Computed values

formula & case & functional & remark & core-level O 1s binding energy (from the Fermi level, calibrated to one measured line) [eV] \\
\hline
(2×2)-O/Ru(0001) (0.25 ML, hcp hollow) & O atom (bonded to O, and to 2 Ru of the surface) of intact adsorbed O3, adsorbed at an areal density of 0.99/nm² & r²SCAN ΔSCF on r²SCAN+rVV10 geometries & at best metastable, as a reacted form is lower & 531.15 \\
Hf0.5Zr0.5O2 (orthorhombic) between two W(001) contacts & O atom (bonded to 2 Hf at 2.03 to 2.08 Å and 1 W at 2.04 Å; 2.1 Å into the orthorhombic Hf0.5Zr0.5O2 from the electrode's outer plane that the polarization points towards) in a stack & r²SCAN ΔSCF & atoms' shifts narrowly missed their lab check; one small model of the interface; the oxide's binding energies are probably too high & 530.93 \\